- ScCo2Sn [Fm-3m], +3% biaxial strain in the (001) plane, other dimensions held: r2SCAN net magnetic moment μ 0.3 μB per atom; vs experimental value: unstrained ScCo2Sn (Fm-3m): saturation moment per atom = 0.255 μB (at 4.2 or 5 K)
- Ba-Pt-Zn-Sn compound BaPtZn$_2$Sn [No. 107]: HSEsol volume 23 Å³ per atom
- Mg-Hf-Pt-Zn compound MgHfPtZn [No. 216]: LDA (remark: without LO-TO splitting) highest-frequency Γ mode without LO–TO splitting 296 cm^-1
- Ag3 Ge1 S4 [No. 121]: r2SCAN formation energy from the elements -0.2 eV per atom
- Cr-Fe-Pd compound CrFe$_2$Pd$_2$ [No. 139], at 4.5 GPa: PBEsol+SOC (remark: doubtful) computed bandgap 0.0 eV
- InAlPAs [Pmm2], -0.75% uniaxial strain along [001]: M05 computed lowest direct bandgap 2.490 eV
- K2CdSiS3Te [Cm]: HSE06 D$_{calc}$ 3.168 g/cm3, mean distance to the closest neighbouring atom 2.483 Å, cell parameter a 8.203 Å, cell length b 7.934 Å, unit-cell edge length c 7.504 Å, lattice angle β of the conventional cell 108.2 °
- TaNiGe (tantalum nickel germanide) [No. 189]: PBEsol+DMFT max. long-lived d moment (PM state) 0.059 μ_B, maximum instantaneous local moment of a d shell 1.010 μ_B, mass enhancement factor 1.109